DFT results

Task: estimate the DFT (r2SCAN) result for Rb2PbTe2 (Ibam, #72).
Answer: mass density 4.46 g/cc, E_compound − E_competing phases 22 meV per atom and atomization energy per atom 2.70 eV atom⁻¹

Task: estimate the DFT (r2SCAN) result for Fe7Co4Ga (P-1, #2).
Answer: mass density 8.27 g/cc, E_compound − E_competing phases 53 meV per atom, atomization energy per atom 4.67 eV atom⁻¹ and N(EF) 0.42 per eV per atom